Calculated properties

monoclinic HfO2 (P21/c), La on Hf's site next to interstitial H, net spin 0 μB at charge 0 and 1 μB at charge -1 | DD-r2SCAN (remark: one charge is never the lowest (negative U); the host also self-traps holes; such values missed their lab check) | free-to-bound emission linewidth at 0 K (hole capture in charge state -1) 0.54 eV
abstraction MoCl<sub>4</sub>(g) + H(g) → MoCl<sub>3</sub>(g) + HCl(g) | ωB97M-V//ωB97X-D3(BJ) (remark: this method missed its lab check on transition metals' reaction enthalpies) | ΔH<sub>rxn</sub> at 298 K -110.5 kJ/mol | Δ<sub>r</sub>G(100 °C, 1 bar) -127.5 kJ/mol | Δ<sub>r</sub>G(200 °C, 1 bar) -131.9 kJ/mol | Δ<sub>r</sub>G(300 °C, 1 bar) -136.1 kJ/mol | Δ<sub>r</sub>G(400 °C, 1 bar) -140.2 kJ/mol